First-principles data

## gold(I) sulfate (Au₂SO₄) in No. 70
PBE+D3(BJ) results
remark: doubtful
ΔHf: -0.6 eV/atom

## ordered Sn₀.₂₅Si₀.₇₅ in No. 11
CHGNet 0.3.0 (machine-learned potential) results
remark: without LO-TO splitting
highest optical phonon frequency at Γ: 388 cm^-1

## InScO₃ in No. 155
r²SCAN results
lowest optical-branch frequency at the BZ center (negative for an imaginary mode): 161.8 cm^-1

## 2H-SnS2 in P-3m1, +2.25% shear strain between [11-20] and [0001]
GW (G0W0 from PBE) results
remark: doubtful: the k-points may have missed a band edge, or a crossing of bands
calculated electronic band gap: 2.0 eV
measured: unstrained SnS2 (P-3m1): band gap = 2.2 eV (298 K, direct)

## ordered CdS₀.₅Se₀.₅ in No. 115, biaxially strained by +4.5% in the (001) plane
Stillinger-Weber (force field) results
strain energy: 31.80 meV per atom
mean in-plane stress σ∥ (positive = tensile): 4.079 GPa

## W₂VTiN₂ in No. 20
MS2 results
near-Fermi-level density of states (DOS, window half-width ≈ 0.4 eV): 0.424 states/eV per atom

## ordered Hf₀.₅Zr₀.₅O₂ in No. 7
GW (G0W0 from PBE) results
calculated electronic band gap: 5.6 eV

## HfGeSi₄P₈ in No. 82
MACE-MPA-0 (machine-learned potential) results
remark: without LO-TO splitting
highest optical phonon frequency at Γ: 438 cm^-1